When an H atom (of a hydroxyl; nearest O at 0.995 and 1.74 Å; its O has Ga at 1.92 Å (which has 5 O), Zn at 2.00 Å (4 O)) at interstitial H (charge +1; as a hydroxyl; nearest metals Ga at 2.3 Å, Zn at 2.5 Å, Zn at 2.9 Å, In at 3.0 Å and In at 3.1 Å) in amorphous InGaZnO_x (In/Ga/Zn molar ratio 2/2/1) is calculated with HSE06 on r²SCAN geometries (remark: such values missed their lab check, which had only other elements; a learned potential made the glass), the quadrupole coupling C_Q of ²H is 0.210 MHz and the field-gradient asymmetry η is 0.07. We ran harmonic transition-state theory on rev-vdW-DF2 on the reaction MoO(NH2)Cl* → MoO(NH2)* + Cl* on Mo/N-terminated β-Mo2N(001) (remark: this method missed its lab check on barriers) and found that its log10 of the forward rate constant in s⁻¹ (200 °C) is 12.2, its log10 of the forward rate constant in s⁻¹ (300 °C) is 12.3, its log10 of the forward rate constant in s⁻¹ (400 °C) is 12.4 and its log10 of the backward rate constant in s⁻¹ (300 °C, per site at unit coverages) is 9.8. When the reaction O-H* + Mo(NMe2)4 → O-Mo(NMe2)3* + HNMe2 (Mo(NMe2)4 = tetrakis(dimethylamido)molybdenum) on TiN(111), with a full layer of O in the places of the next N, and H on one O in three (0.93 nm² cell) is calculated with RPBE//r²SCAN+rVV10 (remark: r2SCAN+rVV10 missed its lab check on barriers; a lower, reacted state exists; from a constrained structure, not a true saddle), the activation barrier (from the adsorbed state) is 0.80 eV. We ran r²SCAN+rVV10 on a lone copper adatom at a B step on Cu(111) whose edge has silicon in every second site (remark: this method missed its lab check on barriers; the added element's arrangement is assumed) and found that its hopping barrier on the upper terrace is 0.112 eV, its hopping barrier along the step's foot is 0.529 eV, its barrier for descending the step by a hop, from its upper edge is 0.355 eV, its Ehrlich-Schwoebel barrier by a hop (descent saddle less terrace saddle) is 0.344 eV, its barrier for descending the step by exchange, from its upper edge is 0.187 eV and its Ehrlich-Schwoebel barrier by exchange (descent saddle less terrace saddle) is 0.177 eV.